Simulation summary

[DFT-PBEsol] tetragonal NbVMo₂ (#123): resistivity at 300 K = 5 μΩ cm
[DFT-PBEsol] Sn5C4Ge (I-4): hole mass (harmonic mean over directions) = 0.079 m_e, shear modulus (Hill average) = 69.62 GPa, Young's modulus (Hill average) = 172.2 GPa, elastic constant C11 = 186.1 GPa, elastic constant C12 = 61.61 GPa
[DFT-r2SCAN] chalcopyrite silver aluminum sulfide, -2% [001] uniaxial strain: energy relative to the unstrained cell = 0.869 meV/atom, uniaxial stress, positive in tension = -0.647 GPa
[DFT-PBEsol] tetragonal Ta₄AlGa (#97): elastic constant C33 = 355.2 GPa, elastic constant C44 = 149.9 GPa, Drude plasma energy (mean over directions) = 3.894 eV, Drude plasma energy (in the basal plane) = 3.400 eV, Drude plasma energy (along c) = 4.729 eV, resistivity times mean free path, ρλ (mean over directions) = 13.71 10⁻¹⁶ Ω m²
[TM] RbClF6 (R-3m): hole mass (harmonic mean over directions) = 3.980 m_e
[DFT-r2SCAN] hexagonal La₂InCuSi₂ (#187) (remark: doubtful: two programs disagree under PBEsol): resistivity times mean free path, ρλ (along c) = 109.9 10⁻¹⁶ Ω m²
[GFN1-xTB (tight binding)] TiMoS3Se (P3m1) (remark: doubtful: it relaxed to a cell whose proportions differ from the given one's by over 8%): volume = 18 Å³ per atom
[DFT-HSE06] In2SMoO8 (Cmmm): theoretical smallest direct gap = 1.928 eV, hole mass (harmonic mean over directions) = 1.812 m_e